We ran r²SCAN on Sc3ON2 in Immm and found that its Drude plasma energy ħΩ_p is 5.12 eV, its r.m.s. Fermi speed is 7.43 ×10⁵ m/s, its bulk resistivity × electron mean free path is 14.2 ×10⁻¹⁶ Ω m², its lowest free-carrier plasma energy is 4.80 eV, its maximum Drude plasma frequency is 5.41 eV and its resistivity–mean free path product along the best axis is 13.1 ×10⁻¹⁶ Ω m².

We ran r²SCAN on NaPdTeO6 in P-31c and found that its Drude plasma energy ħΩ_p is 0.84 eV, its r.m.s. Fermi speed is 0.84 ×10⁵ m/s, its bulk resistivity × electron mean free path is 62.0 ×10⁻¹⁶ Ω m², its lowest free-carrier plasma energy is 0.73 eV, its maximum Drude plasma frequency is 0.89 eV and its resistivity–mean free path product along the best axis is 58.1 ×10⁻¹⁶ Ω m².

When orthorhombic Y<sub>2</sub>ScB<sub>6</sub> in Pbam, #55 is calculated with r²SCAN, the Drude plasma energy ħΩ_p is 2.57 eV, the r.m.s. Fermi speed is 2.89 ×10⁵ m/s, the bulk resistivity × electron mean free path is 23.9 ×10⁻¹⁶ Ω m², the lowest free-carrier plasma energy is 2.18 eV, the maximum Drude plasma frequency is 3.12 eV and the resistivity–mean free path product along the best axis is 19.6 ×10⁻¹⁶ Ω m².

We ran r²SCAN on EuMg2Cu9 in P63/mmc and found that its Drude plasma energy ħΩ_p is 4.02 eV, its r.m.s. Fermi speed is 4.57 ×10⁵ m/s, its bulk resistivity × electron mean free path is 15.6 ×10⁻¹⁶ Ω m², its lowest free-carrier plasma energy is 3.08 eV, its maximum Drude plasma frequency is 5.45 eV and its resistivity–mean free path product along the best axis is 9.19 ×10⁻¹⁶ Ω m².

When tetragonal BaLaCo<sub>4</sub>As<sub>4</sub> in P4/mmm, #123 is calculated with r²SCAN, the Drude plasma energy ħΩ_p is 3.31 eV, the r.m.s. Fermi speed is 3.74 ×10⁵ m/s, the bulk resistivity × electron mean free path is 17.8 ×10⁻¹⁶ Ω m², the lowest free-carrier plasma energy is 1.70 eV, the maximum Drude plasma frequency is 3.88 eV and the resistivity–mean free path product along the best axis is 13.4 ×10⁻¹⁶ Ω m².

When Pd3Cu12Au in P4/mmm is calculated with r²SCAN, the Drude plasma energy ħΩ_p is 6.48 eV, the r.m.s. Fermi speed is 7.81 ×10⁵ m/s, the bulk resistivity × electron mean free path is 10.1 ×10⁻¹⁶ Ω m², the lowest free-carrier plasma energy is 6.35 eV, the maximum Drude plasma frequency is 6.54 eV and the resistivity–mean free path product along the best axis is 9.91 ×10⁻¹⁶ Ω m².

We ran r²SCAN on tetragonal NbNiAuAl in P4mm, #99 and found that its Drude plasma energy ħΩ_p is 6.27 eV, its r.m.s. Fermi speed is 5.43 ×10⁵ m/s, its bulk resistivity × electron mean free path is 7.56 ×10⁻¹⁶ Ω m², its lowest free-carrier plasma energy is 4.50 eV, its maximum Drude plasma frequency is 6.99 eV and its resistivity–mean free path product along the best axis is 6.21 ×10⁻¹⁶ Ω m².

We ran r²SCAN on monoclinic La<sub>2</sub>MgIn<sub>2</sub> in C2/m, #12 and found that its Drude plasma energy ħΩ_p is 2.09 eV, its r.m.s. Fermi speed is 3.06 ×10⁵ m/s, its bulk resistivity × electron mean free path is 38.0 ×10⁻¹⁶ Ω m², its lowest free-carrier plasma energy is 1.74 eV, its maximum Drude plasma frequency is 2.26 eV and its resistivity–mean free path product along the best axis is 31.4 ×10⁻¹⁶ Ω m².